Compound & Symmetry & System & experimental value & Theory & Computed band gap E_g [eV] \\
\hline
tetragonal HfO₃Sr & No. 127 & +1.5% [110] uniaxial strain & unstrained HfO3Sr (cubic perovskite, Pm-3m): band gap = 6.1 eV & HSE06@PBE & 5.47 \\
GeSSe & - & two-dimensional (2D) nanosheet, same cell size and shape as SnSSe & - & HSEsol & 1.13 \\
SeTeW & - & two-dimensional (2D) nanosheet, in-plane ε_xx = ε_yy = -2.4% & - & HSE06@PBE & 1.76 \\
tetragonal HfO₄Zr & No. 115 & +1.5% isotropic strain within the (001) plane & - & LDA & 3.86 \\